Calculated properties

| Compound | Symmetry | System | Method | Remark | E_vac − E_F [eV] |
|---|---|---|---|---|---|
| manganese iron fluoride (MnFe₂F₈) | I-42m | (101)-oriented surface, 8.7 Å film | BEEF-vdW | not the ground state | 7.63 |
| Sc₂Bi₂Sb₂Te₉ | - | neutral Sb on the Te site (Sb_Te) (site 8 of 9) in a sheet, 30-atom cell | r2SCAN meta-GGA | doubtful | 5.38 |
| eta-AuSn₄ | Ccce | (010)-oriented surface, 11.8 Å film | vdW-DF-C09 | - | 3.96 |
| Mn₂B (dimanganese boride) | I4/mcm | (100)-oriented surface, 7.5 Å film | GGA-PBEsol | doubtful | 3.72 |